Relaxed structures from a DFT study of N on O's site near the interface of amorphous HfO2 on amorphous InGaZn4O7

They can include metastable forms and reference structures, such as a clean host or a free molecule. Learned potentials proposed many of the starting structures, and made any amorphous part.

A periodic cell (Ga11Hf40In11NO156Zn44, charge +2, net moment 1 μB), relaxed in r2SCAN:
263
Lattice="11 0 0 0 11 0 0 0 26.5684" pbc="T T T"
O 4.489 8.507 0.097
In 2.482 2.667 0.611
O 2.961 6.357 0.603
O 10.96 7.062 0.582
O 6.855 8.943 0.873
O 9.732 9.477 0.888
Zn 7.365 7.034 1.049
O 1.921 9.907 1.111
Zn 0.179 10.837 1.104
O 1.388 4.314 1.281
O 6.139 5.519 1.291
Zn 5.842 1.656 1.43
Zn 2.887 8.284 1.38
O 5.093 10.85 1.487
In 8.029 10.484 1.675
Zn 4.416 5.964 2.008
Zn 10.131 7.892 2.217
Zn 3.272 10.912 2.171
O 10.507 1.064 2.415
O 2.637 1.761 2.447
O 5.253 3.225 2.381
Zn 5.577 9.011 2.508
O 7.569 1.331 2.557
O 8.824 3.988 2.64
Zn 6.846 4.278 2.676
O 8.43 7.1 2.671
O 4.179 7.761 2.827
Ga 9.115 2.228 3.003
Zn 1.433 5.074 3.054
Zn 0.925 1.833 3.539
O 3.412 5.357 3.585
O 0.131 6.416 3.614
O 7.027 9.822 3.577
In 3.723 3.168 3.773
O 10.238 9.091 3.912
O 3.971 10.566 3.996
In 8.998 5.65 4.079
Zn 5.813 0.216 4.306
O 1.653 3.471 4.326
O 2.166 8.348 4.516
O 7.028 4.841 4.566
Ga 3.54 6.98 4.629
Zn 10.192 10.948 4.617
O 9.828 1.905 4.712
Ga 0.4 7.874 4.743
Zn 8.239 8.794 4.678
O 1.256 0.298 5.026
O 5.053 2.064 4.985
Ga 2.712 10.019 5.159
Zn 6.391 3.345 5.53
O 8.246 7.151 5.647
O 5.03 7.371 5.64
Zn 1.025 4.685 5.818
O 10.025 4.973 5.84
O 8.889 10.343 6.033
Zn 6.493 6.129 6.058
Zn 9.546 3.109 6.222
O 2.392 6.08 6.181
O 6.019 10.844 6.313
Ga 1.154 1.375 6.565
O 0.098 7.904 6.552
Zn 4.672 1.279 6.728
Zn 5.355 8.973 6.676
O 7.734 2.423 6.79
Ga 7.705 0.487 6.894
O 0.513 3.048 6.91
O 5.334 4.509 6.87
O 3.286 9.461 6.858
O 2.833 1.106 7.311
In 9.454 6.569 7.311
Zn 10.248 9.573 7.341
Zn 3.684 5.296 7.472
Zn 1.975 7.676 7.53
O 0.033 0.368 7.641
O 7.63 5.498 7.957
O 6.339 8.337 8.28
In 6.551 3.646 8.431
Ga 2.659 10.482 8.426
O 5.19 2.008 8.477
O 7.689 0.261 8.71
Zn 0.661 3.916 8.704
O 10.697 5.596 8.72
O 9.398 8.406 8.711
O 3.452 6.913 8.803
O 1.398 9.149 8.768
O 2.62 4.171 8.888
Zn 3.307 2.369 9.197
Ga 0.227 0.958 9.388
Zn 4.628 8.365 9.367
Zn 5.742 0.533 9.579
In 6.746 6.462 9.567
O 4.178 10.255 9.565
O 2.038 0.809 9.776
O 10.679 2.631 9.792
In 7.708 9.351 9.755
O 5.34 4.916 10.033
In 10.933 8.967 10.286
Zn 8.256 1.361 10.406
O 7.348 3.125 10.413
In 3.285 5.541 10.446
O 10.101 10.913 10.353
Ga 10.289 5.938 10.454
O 6.064 8.023 10.783
O 8.431 6.141 10.865
O 4.053 2.121 11.049
O 0.536 7.145 11.068
O 6.891 10.998 11.066
Zn 5.559 3.378 11.381
In 3.325 0.014 11.509
O 8.935 8.891 11.473
Zn 8.421 4.282 11.614
Zn 10.769 2.643 11.748
O 10.421 4.576 11.716
O 1.581 9.841 11.921
O 3.701 6.948 12.047
O 2.297 4.642 12.104
Zn 2.057 7.997 12.169
Zn 9.415 10.653 12.214
O 9.075 1.625 12.277
Zn 2.731 2.705 12.392
Zn 8.308 7.405 12.523
Ga 5.181 7.974 12.462
O 4.697 9.745 12.573
Zn 6.352 10.814 12.914
O 1.015 1.859 12.971
Zn 0.573 5.471 13.055
O 5.14 4.041 13.196
O 6.521 7.079 13.387
O 3.732 0.945 13.48
O 8.186 4.142 13.552
Zn 3.47 5.129 13.675
Zn 1.037 10.903 13.681
O 6.529 1.637 13.784
Ga 8.256 2.308 13.836
O 1.381 7.152 13.779
Zn 6.495 5.135 13.939
O 9.519 6.703 13.898
O 10.191 10.009 13.862
Zn 10.731 8.161 14.302
O 7.125 9.627 14.276
O 2.956 3.224 14.393
O 10.927 4.317 14.639
Zn 4.061 10.27 14.596
Hf 4.797 2.248 14.692
O 4.473 8.246 14.798
O 2.155 9.768 14.912
Hf 1.13 2.739 14.985
O 9.278 1.558 15.173
Hf 9.272 5.286 15.347
Hf 8.71 10.389 15.333
Hf 2.538 7.74 15.433
O 3.077 5.784 15.507
Hf 6.475 7.884 15.485
O 0.947 0.909 15.612
O 7.252 5.936 15.591
O 4.758 0.719 16.059
O 5.089 3.778 16.109
O 8.427 8.406 16.111
O 8.16 3.79 16.232
O 0.593 8 16.162
O 7.517 0.49 16.564
O 10.2 10.074 16.607
O 1.836 3.344 16.805
Hf 1.267 10.318 16.853
O 5.392 6.569 17.032
O 5.869 9.131 17.005
Hf 8.737 2.089 17.217
Hf 3.398 4.648 17.197
O 9.791 6.082 17.156
O 2.844 8.772 17.246
Hf 6.58 4.728 17.357
Hf 10.01 8.12 17.417
Hf 5.846 0.089 17.67
O 10.243 3.525 17.954
O 1.933 0.714 18.09
Hf 4.478 7.957 18.153
O 10.164 1.075 18.323
O 7.285 2.916 18.378
O 3.01 6.248 18.433
Hf 0.923 2.334 18.504
O 4.933 4.302 18.585
O 0.24 9.435 18.653
O 7.695 5.858 18.811
O 7.549 0.358 19.045
O 8.693 8.695 18.96
O 4.776 9.869 19.01
O 5.054 1.487 19.233
O 2.428 3.769 19.151
Hf 9.66 5.082 19.161
O 0.382 6.886 19.437
Hf 9.401 10.647 19.607
O 5.563 7.364 19.819
Hf 4.188 3.194 20.112
Hf 1.875 5.626 20.133
Hf 7.632 7.484 20.12
Hf 7.301 2.042 20.329
Hf 1.101 8.745 20.318
O 8.731 3.694 20.433
O 0.152 4.443 20.422
O 0.727 1.905 20.526
O 2.469 10.255 20.621
Hf 4.41 10.972 20.592
O 9.104 1.247 20.878
O 9.116 6.455 20.923
O 2.732 7.51 20.902
O 5.925 3.425 21.119
O 10.975 10.37 21.056
O 6.246 0.525 21.414
O 3.371 1.631 21.362
O 3.363 4.734 21.4
O 8.489 9.689 21.41
Hf 10.21 2.839 21.532
Hf 4.76 7.412 21.699
Hf 1.599 0.624 21.882
O 4.827 9.443 21.91
O 6.838 7.965 22.052
O 0.113 8.16 22.093
O 1.213 5.883 22.382
O 5.907 5.884 22.612
Hf 6.771 10.002 22.592
Hf 10.105 6.468 22.678
O 7.7 2.455 22.838
O 0.883 3.26 22.912
Hf 9.998 9.972 22.88
O 10.766 1.007 23.044
Hf 6.357 3.965 23.008
O 9.526 4.473 23.054
Hf 2.492 4.381 23.245
O 1.736 9.756 23.172
N 8.369 5.152 23.29
Hf 1.773 7.703 23.418
O 3.784 7.418 23.456
O 4.465 3.433 23.58
O 9.018 8.038 23.658
O 8.309 10.741 23.775
O 2.255 1.05 23.874
Hf 7.108 7.064 24.063
O 5.758 0.644 24.221
O 6.273 8.854 24.472
Hf 4.061 1.711 24.622
O 0.099 6.867 24.564
Hf 7.721 1.437 24.663
Hf 0.408 2.26 24.689
O 2.425 5.761 24.716
O 10.767 9.751 24.876
O 2.288 3.207 25.136
O 7.098 3.497 25.216
O 5.663 6.008 25.198
Hf 1.863 10.329 25.204
O 9.497 2.02 25.323
O 2.204 8.339 25.321
Hf 3.973 7.042 25.488
Zn 8.954 3.975 25.554
O 10.825 4.206 25.551
Hf 9.898 8.114 25.725
O 3.749 10.919 25.656
O 8.244 6.913 25.824
Hf 5.62 10.097 26.09
O 1.072 1.05 26.262
Hf 1.065 5.627 26.31
O 4.557 2.589 26.409
Zn 5.735 4.309 26.365
O 7.151 0.521 26.465

A periodic cell (Ga11Hf40In11NO156Zn44, charge +5), relaxed in r2SCAN:
263
Lattice="11 0 0 0 11 0 0 0 26.5684" pbc="T T T"
O 4.455 8.394 0.11
O 0.009 7.058 0.537
O 2.973 6.287 0.625
O 9.751 9.448 0.883
In 1.5 2.445 0.997
O 6.746 8.901 1.102
Zn 0.227 10.678 1.147
Zn 7.402 7.065 1.209
O 6.213 5.529 1.299
O 1.998 9.882 1.337
Zn 5.886 1.809 1.512
O 1.146 4.408 1.501
Zn 2.922 8.234 1.478
O 5.153 10.993 1.562
In 8.033 10.445 1.655
Zn 4.449 5.896 2.005
O 10.872 1.478 2.079
O 7.812 1.41 2.244
Zn 10.2 7.847 2.195
Zn 3.327 10.97 2.265
O 2.666 1.781 2.577
O 5.403 3.275 2.649
O 8.902 4.082 2.699
Zn 6.953 4.356 2.725
Ga 9.304 2.312 2.8
O 8.465 7.217 2.822
Zn 5.58 9.019 2.801
O 4.241 7.695 2.88
Zn 1.452 5.132 3.227
O 3.432 5.357 3.614
O 0.128 6.496 3.642
O 7.088 9.954 3.648
Zn 0.971 1.813 3.793
In 3.734 3.191 3.828
O 10.281 9.162 3.912
O 4.072 10.439 4.035
In 9.077 5.683 4.15
Zn 5.818 0.248 4.428
O 9.951 1.841 4.541
O 1.704 3.502 4.458
O 7.108 4.855 4.636
O 2.208 8.325 4.555
Zn 8.276 8.749 4.612
Ga 3.586 6.958 4.666
Ga 0.425 7.938 4.768
Zn 10.187 10.912 4.761
O 1.31 0.257 5.108
O 5.043 2.024 5.058
Ga 2.768 9.979 5.199
Zn 6.411 3.311 5.488
O 8.26 7.161 5.695
O 5.088 7.361 5.668
Zn 1.06 4.677 5.937
O 10.065 4.946 5.882
Zn 9.584 3.048 6.14
Zn 6.536 6.107 6.117
O 8.894 10.311 6.097
O 2.423 6.083 6.231
O 6.024 10.817 6.406
O 0.106 7.901 6.573
Ga 1.2 1.336 6.652
O 7.783 2.389 6.729
Zn 5.38 8.948 6.733
Zn 4.694 1.264 6.802
O 5.362 4.503 6.849
Ga 7.716 0.469 6.933
O 0.483 2.985 6.932
O 3.314 9.444 6.905
O 2.867 1.099 7.399
In 9.474 6.554 7.351
Zn 10.248 9.538 7.394
Zn 3.715 5.275 7.497
Zn 1.99 7.652 7.555
O 0.065 0.309 7.682
O 7.614 5.515 7.957
O 6.356 8.32 8.34
In 6.588 3.645 8.422
O 5.219 2.029 8.521
Ga 2.663 10.447 8.462
O 7.711 0.266 8.744
Zn 0.636 3.874 8.727
O 10.706 5.569 8.739
O 9.408 8.367 8.749
O 3.475 6.9 8.821
O 1.432 9.097 8.819
O 2.607 4.145 8.87
Zn 3.304 2.355 9.205
Ga 0.216 0.923 9.424
Zn 4.627 8.359 9.41
Zn 5.756 0.532 9.6
In 6.724 6.461 9.598
O 4.192 10.251 9.594
O 2.025 0.781 9.814
O 10.637 2.591 9.793
In 7.72 9.341 9.779
O 5.326 4.902 10.012
In 10.937 8.931 10.315
Zn 8.269 1.368 10.398
O 7.351 3.126 10.403
In 3.268 5.523 10.43
O 10.098 10.864 10.371
Ga 10.277 5.922 10.465
O 6.023 8.014 10.839
O 8.417 6.135 10.866
O 4.045 2.101 11.06
O 0.539 7.108 11.087
O 6.901 10.982 11.072
Zn 5.561 3.368 11.352
O 8.923 8.868 11.497
In 3.294 10.992 11.484
Zn 8.403 4.28 11.615
Zn 10.742 2.632 11.744
O 10.401 4.555 11.717
O 1.571 9.802 11.934
O 2.27 4.601 12.056
O 3.685 6.893 12.104
Zn 2.04 7.956 12.189
Zn 9.396 10.637 12.217
O 9.061 1.604 12.268
Zn 2.713 2.688 12.375
Zn 8.27 7.389 12.529
Ga 5.149 7.956 12.52
O 4.696 9.765 12.594
O 0.996 1.831 12.94
Zn 6.395 10.795 12.905
Zn 0.553 5.45 13.049
O 5.125 4.019 13.161
O 6.499 7.054 13.414
O 3.628 0.906 13.467
O 8.166 4.13 13.545
Zn 3.484 5.157 13.562
O 6.508 1.627 13.747
Zn 1.035 10.872 13.656
Ga 8.24 2.298 13.814
O 1.348 7.12 13.791
Zn 6.474 5.108 13.936
O 9.505 6.69 13.878
O 10.179 9.997 13.862
Zn 10.706 8.147 14.279
O 7.109 9.605 14.268
O 2.932 3.192 14.351
Zn 4.054 10.236 14.531
O 10.916 4.288 14.624
Hf 4.79 2.252 14.657
O 4.447 8.254 14.743
Hf 1.092 2.689 14.947
O 2.165 9.714 14.854
O 9.293 1.562 15.143
Hf 9.27 5.28 15.322
Hf 8.693 10.37 15.318
O 3.095 5.753 15.393
Hf 2.513 7.701 15.435
O 0.955 0.829 15.534
Hf 6.474 7.861 15.496
O 7.24 5.919 15.588
O 4.72 0.662 15.952
O 5.074 3.749 16.04
O 0.583 8.021 16.15
O 8.417 8.386 16.091
O 8.166 3.8 16.211
O 7.474 0.516 16.484
O 10.17 10.064 16.614
O 1.804 3.28 16.758
Hf 1.255 10.29 16.832
O 5.362 6.597 16.987
O 5.828 9.12 16.989
Hf 8.699 2.089 17.145
Hf 3.351 4.597 17.051
O 9.789 6.061 17.134
O 2.837 8.803 17.201
Hf 6.561 4.763 17.327
Hf 9.995 8.082 17.416
Hf 5.799 0.072 17.603
O 10.229 3.538 18.023
O 1.877 0.706 18.067
Hf 4.43 7.962 18.147
O 2.919 6.237 18.214
O 10.111 1.069 18.264
O 7.208 2.888 18.278
Hf 0.858 2.317 18.534
O 4.857 4.329 18.484
O 0.219 9.451 18.64
O 7.65 5.853 18.758
O 7.487 0.288 18.947
O 8.686 8.671 18.908
O 4.714 9.881 18.981
O 4.996 1.493 19.114
O 2.289 3.813 19.127
Hf 9.529 5.076 19.162
O 0.306 6.92 19.42
Hf 9.363 10.63 19.527
O 5.575 7.397 19.807
Hf 1.889 5.716 19.949
Hf 4.14 3.239 20.012
Hf 7.239 1.982 20.169
Hf 7.592 7.612 20.193
O 8.656 3.61 20.334
Hf 1.049 8.816 20.312
Hf 4.3 0.055 20.499
O 0.555 2.026 20.546
O 2.808 7.64 20.486
O 2.363 10.368 20.569
O 10.945 4.704 20.712
O 8.993 1.154 20.817
O 8.917 6.408 20.946
O 10.868 10.38 21.047
O 5.858 3.245 21.078
O 3.269 1.739 21.209
O 3.438 4.865 21.199
O 6.165 0.528 21.334
O 8.311 9.495 21.278
Hf 4.575 7.597 21.586
Hf 9.936 2.832 21.698
Hf 1.525 0.761 21.851
O 4.692 9.54 21.882
O 0.022 8.14 22.078
O 1.45 6.076 22.187
O 6.618 7.89 22.175
O 5.728 5.557 22.325
Hf 10.37 6.065 22.257
Hf 6.707 10.007 22.48
O 7.99 2.454 22.73
Hf 9.925 9.939 22.853
O 10.752 1.045 23.011
O 1.087 3.303 22.951
Hf 6.255 3.357 23.055
Hf 2.588 4.544 23.051
O 9.594 4.481 23.097
O 1.815 9.773 23.069
N 6.603 5.551 23.198
O 3.674 7.23 23.338
Hf 1.604 7.767 23.466
O 8.223 10.825 23.578
O 4.249 3.583 23.686
O 8.912 8.193 23.742
O 2.276 1.122 23.87
O 5.811 1.546 24.008
Hf 7.13 7.429 24.291
O 0.037 6.771 24.425
O 6.161 9.157 24.474
Hf 0.525 2.263 24.669
O 10.866 9.657 24.712
Hf 7.805 1.401 24.764
O 2.378 5.637 24.753
Hf 4.01 2.002 25.008
Zn 9.155 4.066 24.964
Hf 1.972 10.395 25.048
O 7.31 3.564 25.055
O 5.681 6.111 25.121
O 9.594 2.003 25.227
O 2.252 8.367 25.291
Hf 3.865 6.972 25.453
O 3.871 0.003 25.596
O 10.958 4.093 25.6
Hf 9.981 8.08 25.645
O 2.311 2.99 25.713
O 8.232 7.091 25.967
O 0.93 0.784 26.162
O 7.231 0.252 26.29
Zn 6.057 4.408 26.284
Hf 5.541 10.024 26.339
Hf 1.088 5.527 26.401
O 5.082 2.709 26.509

A periodic cell (Ga11Hf40In11NO156Zn44, charge +5), relaxed in r2SCAN:
263
Lattice="11 0 0 0 11 0 0 0 26.5684" pbc="T T T"
O 4.444 8.497 0.098
O 3.019 6.331 0.611
O 0.041 7.062 0.615
In 1.37 2.516 1.019
O 9.742 9.414 1.001
O 1.989 9.94 1.137
O 6.651 8.944 1.192
Zn 0.163 10.71 1.181
Zn 7.374 7.141 1.275
O 5.161 0.17 1.429
O 6.19 5.629 1.351
Zn 5.965 1.921 1.525
O 1.17 4.492 1.505
Zn 2.948 8.322 1.489
In 8.021 10.417 1.761
Zn 3.347 0.048 2.137
O 10.803 1.495 2.097
Zn 4.416 5.901 2.064
O 7.773 1.41 2.309
Zn 10.198 7.849 2.277
O 2.598 1.798 2.547
O 5.271 3.396 2.516
O 8.862 4.101 2.701
Zn 6.898 4.39 2.739
Ga 9.252 2.341 2.851
O 8.443 7.261 2.864
O 4.174 7.71 2.882
Zn 5.563 8.961 2.928
Zn 1.405 5.17 3.261
O 3.381 5.381 3.645
O 0.09 6.525 3.681
O 7.049 9.96 3.702
Zn 0.941 1.828 3.8
In 3.687 3.211 3.793
O 10.279 9.201 3.948
O 4.051 10.456 3.922
In 9.017 5.707 4.178
Zn 5.782 0.296 4.399
O 1.666 3.519 4.455
O 2.175 8.362 4.534
O 9.932 1.867 4.567
O 7.057 4.899 4.629
Ga 3.526 6.974 4.699
Zn 8.276 8.793 4.686
Ga 0.403 7.965 4.809
Zn 10.187 10.945 4.789
O 5.026 2.064 4.997
O 1.309 0.293 5.098
Ga 2.768 10.017 5.142
Zn 6.366 3.373 5.495
O 5.061 7.421 5.621
O 8.264 7.191 5.716
Zn 1.032 4.695 5.946
O 10.044 4.961 5.883
Zn 6.499 6.166 6.108
O 8.877 10.342 6.101
Zn 9.557 3.078 6.16
O 2.393 6.114 6.225
O 5.995 10.866 6.373
Ga 1.19 1.369 6.648
O 0.099 7.925 6.604
O 7.754 2.419 6.71
Zn 5.354 8.994 6.713
Zn 4.679 1.327 6.769
O 5.315 4.506 6.845
Ga 7.688 0.507 6.904
O 0.46 3.009 6.943
O 3.309 9.504 6.854
O 2.859 1.147 7.377
In 9.452 6.568 7.351
Zn 10.233 9.569 7.393
Zn 3.691 5.291 7.483
Zn 1.962 7.667 7.576
O 0.049 0.345 7.672
O 7.602 5.517 7.943
O 6.339 8.34 8.3
In 6.554 3.671 8.396
Ga 2.666 10.476 8.43
O 5.213 2.038 8.502
O 7.711 0.283 8.711
Zn 0.628 3.886 8.739
O 10.685 5.571 8.73
O 9.388 8.385 8.734
O 3.458 6.919 8.814
O 1.433 9.132 8.809
O 2.588 4.172 8.85
Zn 3.293 2.382 9.183
Ga 0.223 0.94 9.423
Zn 4.619 8.375 9.378
O 4.202 10.271 9.544
Zn 5.765 0.533 9.551
In 6.71 6.469 9.56
In 7.701 9.351 9.746
O 2.03 0.793 9.786
O 10.709 2.61 9.869
O 5.308 4.923 9.986
Zn 8.263 1.4 10.332
In 10.909 8.941 10.277
O 10.097 10.87 10.341
O 7.335 3.147 10.368
In 3.256 5.513 10.408
Ga 10.27 5.926 10.456
O 8.409 6.143 10.834
O 6.045 8.024 10.803
O 3.985 2.168 11.037
O 0.547 7.122 11.033
O 6.912 10.994 11.042
Zn 5.533 3.368 11.299
In 3.329 0.057 11.444
O 8.902 8.876 11.472
Zn 8.403 4.287 11.563
O 10.403 4.583 11.738
Zn 10.791 2.661 11.828
O 1.593 9.86 11.892
O 2.246 4.623 12.073
O 3.684 6.91 12.056
Zn 2.073 8.011 12.055
O 9.072 1.651 12.168
Zn 9.315 10.667 12.155
Zn 2.693 2.714 12.468
Zn 8.211 7.387 12.469
Ga 5.132 8.006 12.453
O 4.638 9.779 12.529
Zn 6.316 10.793 12.85
Zn 0.593 5.543 12.997
O 5.101 4.051 13.096
O 0.948 1.885 13.212
O 3.649 1.02 13.415
O 6.429 7.056 13.395
O 8.168 4.155 13.503
Zn 3.51 5.246 13.495
Zn 0.978 10.89 13.501
O 6.484 1.638 13.636
Ga 8.195 2.314 13.681
O 1.32 7.293 13.686
O 9.485 6.721 13.799
O 10.156 10.053 13.8
Zn 6.464 5.091 13.925
Zn 10.646 8.206 14.182
O 7.031 9.611 14.236
O 2.973 3.303 14.497
Hf 4.804 2.283 14.583
Zn 3.997 10.376 14.567
O 0.029 4.429 14.678
O 4.381 8.397 14.748
O 9.198 1.458 14.944
O 2.002 10.125 15.025
Hf 1.133 2.87 15.134
Hf 8.634 10.358 15.241
Hf 9.298 5.355 15.278
O 3.055 5.967 15.278
Hf 2.45 7.9 15.319
Hf 6.412 7.856 15.434
O 7.27 5.929 15.573
O 5.241 3.864 15.878
O 4.769 0.755 15.95
O 8.376 8.378 16.021
O 8.333 3.79 16.131
O 0.512 8.072 16.052
O 0.425 1.481 16.394
O 7.578 0.469 16.567
O 10.111 10.143 16.582
Hf 3.554 4.807 16.842
Hf 9 2.024 16.939
O 2.015 3.495 16.926
O 5.267 6.532 16.885
Hf 1.143 10.412 16.933
O 5.826 9.077 16.969
O 9.795 6.089 17.123
Hf 6.676 4.663 17.228
O 2.746 8.763 17.184
Hf 9.941 8.123 17.318
Hf 5.816 0.028 17.552
O 7.321 2.748 18.041
O 10.307 3.538 17.988
Hf 4.38 7.943 18.073
O 1.99 0.639 18.243
O 2.993 6.171 18.291
O 4.922 4.237 18.362
O 9.944 1.048 18.498
Hf 0.918 2.293 18.468
O 0.208 9.4 18.604
O 7.658 5.748 18.718
O 8.704 8.54 18.914
O 4.585 9.875 18.874
O 7.301 0.073 19.057
O 5.028 1.457 19.099
Hf 9.577 5.049 19.107
O 2.242 3.699 19.446
O 0.344 6.847 19.486
Hf 9.223 10.539 19.603
O 5.547 7.365 19.729
Hf 7.236 1.968 19.87
Hf 4.177 3.212 19.882
Hf 1.922 5.665 19.981
O 8.661 3.506 20.24
Hf 7.559 7.469 20.17
Hf 0.991 8.768 20.305
O 2.743 7.639 20.547
Hf 4.248 10.962 20.451
O 0.511 1.931 20.575
O 10.944 4.61 20.676
O 2.325 10.341 20.718
O 8.776 1.064 20.915
O 5.938 3.222 20.884
O 8.927 6.287 20.936
O 10.72 10.24 21.073
O 3.75 5.082 21.23
O 8.013 9.302 21.191
O 3.374 1.712 21.251
O 6.036 0.643 21.544
Hf 4.545 7.34 21.504
Hf 9.874 2.667 21.609
O 4.793 9.381 21.684
Hf 1.566 0.826 21.91
O 0.03 7.968 22.082
O 1.501 5.917 22.204
Hf 10.411 5.892 22.184
O 6.526 7.466 22.254
Hf 6.636 9.889 22.485
Hf 5.996 2.398 22.705
O 6.605 4.622 22.919
O 10.768 1.087 23.047
O 7.916 2.345 23.013
O 1.427 3.196 22.976
Hf 10.12 9.749 22.992
O 9.793 4.244 23.079
Hf 2.823 4.518 23.059
O 1.468 9.725 23.177
O 3.685 7.278 23.329
Hf 1.626 7.658 23.454
O 8.343 10.637 23.487
O 4.352 3.255 23.626
N 7.284 5.053 23.818
O 8.979 8.088 23.769
O 2.299 1.001 23.95
O 5.885 1.006 24.235
Hf 7.163 7.348 24.298
O 6.197 9.084 24.436
O 0.113 6.719 24.537
Hf 0.617 2.246 24.647
Hf 7.995 1.109 24.716
O 7.477 4.254 24.84
O 2.525 5.567 24.751
Zn 9.406 4.037 24.995
O 10.746 9.713 24.959
Hf 4.057 1.914 25.169
O 5.656 6.179 25.162
Hf 1.902 10.352 25.21
O 9.581 2.104 25.29
O 2.2 8.315 25.285
Hf 3.901 7.064 25.461
O 0.178 4.041 25.64
O 3.814 10.951 25.685
O 2.463 2.885 25.835
Hf 9.976 8.036 25.76
O 8.202 7.14 26.042
O 0.857 0.84 26.187
O 7.45 0.07 26.324
O 5.456 2.765 26.324
Hf 5.608 10.077 26.323
Zn 5.879 4.59 26.351
Hf 1.184 5.616 26.405
